First-principles data

crystal, space group, system, theory, remark, result
AgSr₂LaSe₄, P2/m, -, r2SCAN+SOC, -, heat of formation -1.87 eV atom⁻¹
K2SeI4, I4/mmm, -, r2SCAN-L, -, heat of formation -1.05 eV atom⁻¹
GeSi₅, I4̄m2, at 1 GPa, HSE06, -, computed band gap E_g 1.11 eV
ordered Ba₀.₅Sr₀.₅Zn₂O₃, C2/m, -, LDA, -, cell volume per atom 12.2 Å^3/atom
Zr₄C₂SbTe, P6̄m2, -, HSE06, doubtful: it includes the strain energy of another functional's geometry, heat of formation -1.01 eV atom⁻¹
SrSn₄Se₂S₃, Immm, -, HSE06, -, computed band gap E_g 0.46 eV
Ag2CdGeTe4, I-42m, -, r2SCAN, -, cell volume per atom 32.3 Å^3/atom
SrCaSnO4, Pmc21, -, PBEsol, -, compression modulus 119 GPa
Na₂YBiO₄, P2/m, at 7.5 GPa, HSE06, -, computed band gap E_g 3.24 eV
Ba₂Mn₄PbGe₃, Amm2, -, r2SCAN, doubtful: it relaxed to a cell whose proportions differ from the given one's by over 8%, density of states N(E) averaged over approximately E_F ± 0.2 eV 0.216 states/eV per atom; spin polarization ratio near the Fermi energy 82.09 %; maximum local spin moment 4.107 Bohr magnetons
ordered Ga₀.₅Al₀.₅As₀.₂₅Sb₀.₇₅, R3m, -, LDA, doubtful: it includes the strain energy of another functional's geometry, heat of formation -0.15 eV atom⁻¹
ordered In₀.₅Ga₀.₅As₀.₂₅P₀.₅Sb₀.₂₅, P2, (100) in-plane biaxial strain of -1%, r2SCAN, -, lowest ω_opt(Γ) (< 0 if imaginary) 57.16 cm⁻¹
ordered AlP₀.₅As₀.₂₅Sb₀.₂₅, I4̄, -, GFN1-xTB (tight binding), -, polycrystalline shear modulus in the Voigt-Reuss-Hill approximation 31.46 GPa; Hill Young's modulus E_H 82.27 GPa; second-order elastic constant C11 97.88 GPa; second-order elastic constant C12 57.14 GPa; second-order elastic constant C13 58.46 GPa; second-order elastic constant C33 96.90 GPa
ordered Ga₀.₂₅In₀.₇₅As, P3̄m1, -, r2SCAN, -, lattice parameter along the a axis 3.915 angstrom; unit-cell edge length c 13.39 angstrom; ρ 6.667 g/cm³; ⟨d_NN⟩ 2.791 angstrom; minimum first-shell coordination distance d_min of In 2.838 angstrom; first-shell In bond distance (max.) 2.865 angstrom
LuLaC2, R-3m, on the lattice of LuLaO2, PBEsol, -, c-axis resistivity scaling figure of merit (ρ_0λ) 7.262 10⁻¹⁶ Ω m²
SrRhGe₃, I4mm, at 7.5 GPa, vdW-DF2, -, cell volume per atom 20.7 Å^3/atom
NbZn2Si, P4/mmm, -, MS2, doubtful: it includes the strain energy of another functional's geometry, heat of formation -0.13 eV atom⁻¹
LaInF6, Fm-3m, +1% biaxial strain in the (001) plane, vdW-DF3-opt1, -, cell volume per atom 21.7 Å^3/atom
ordered ZnSe₀.₅S₀.₂₅Te₀.₂₅, I4̄2m, -, r2SCAN+D4, -, conduction-band effective mass 0.14 m_e
ordered ScSe₀.₅Te₀.₅, R3̄m, -, WC, -, density of states N(E) averaged over approximately E_F ± 0.2 eV 0.585 states/eV per atom; average Fermi velocity 3.179 10⁵ m/s
Mn₂Ga₂S₅, P3̄m1, -, rVV10, not the ground state, net magnetic moment μ 1.04 Bohr magnetons per atom
Pb₃SeTe₂, Immm, (001) in-plane biaxial strain of -1%, HSE06, -, computed band gap E_g 0.85 eV
BaAgS₂, P4/mmm, -, LDA, -, cell volume per atom 24.3 Å^3/atom
NbBrCl, P3m1, -, r2SCAN+D3(BJ), "doubtful: the cells may be in different spin or electronic states, so their differences needn't come from the stated change", cell volume per atom 21.0 Å^3/atom